{"formula": "PbZnMnF6", "sg": "P-31c, trigonal", "xc": "r2SCAN+U", "site-resolved magnetic moment (Mn) [μ_B]": 4.26}